1. RhTc2V [Cmcm, orthorhombic]: r²SCAN bulk modulus B 271 GPa
2. Y2CoAlO6 [P21/m]: GGA-PBE bulk modulus B 193 GPa
3. Ta3Hf2C3N2 [I4/mmm, tetragonal]: r²SCAN bulk modulus B 303 GPa
4. CrAlO2 [R-3m, rhombohedral]: r²SCAN+U bulk modulus B 178 GPa
5. PtIrYSi2 [P4/nmm, tetragonal]: GGA-PBE bulk modulus B 171 GPa
6. Ni2Co2La2P3 [I-4m2, tetragonal]: r²SCAN bulk modulus B 133 GPa
7. IrZr4Te3 [P-6m2, hexagonal]: r²SCAN bulk modulus B 100 GPa
8. Zn4ThSrGe4 [P4/mmm, tetragonal]: r²SCAN+rVV10 bulk modulus B 66 GPa
9. Ru2SrP2 [I4/mmm, tetragonal]: r²SCAN bulk modulus B 97 GPa
10. Ba2Li2OTe2 [I4/mmm, tetragonal]: r²SCAN+rVV10 bulk modulus B 34 GPa
11. CsBSe3 [P2_1/c, monoclinic]: r²SCAN+rVV10 bulk modulus B 18 GPa
12. W2N3 [I4/mmm, tetragonal]: GGA-PBE bulk modulus B 292 GPa
13. GdRh3Si2 [Imma]: GGA-PBE bulk modulus B 170 GPa
14. antifluorite Rb2O [Fm-3m]: r²SCAN+rVV10 bulk modulus B 30 GPa
15. weissbergite (TlSbS2): r²SCAN bulk modulus B 18 GPa
16. PtYAs [P6_3/mmc, hexagonal], no spin: r²SCAN bulk modulus B 122 GPa